DFT results

Within AM05, chalcopyrite CdGeAs2 is found to have a volume of 25.2 A^3/atom.
Within r2SCAN-L, ordered In1.5Ga0.5BP3 [P3m1] is found to have a volume of 20.0 A^3/atom.
Within optB86b-vdW, MoVIr2 [P4/mmm] is found to have a volume of 14.3 A^3/atom.
Within r²SCAN, ordered Ba0.5Ca0.5Te [P4/mmm] is found to have a volume of 38.9 A^3/atom.